DFT results

[r2SCAN, Reuss's bound at 300 K] hexagonal PdLaP (P6_3/mmc): Reuss bulk modulus at 300 K by r2SCAN = 102.5 GPa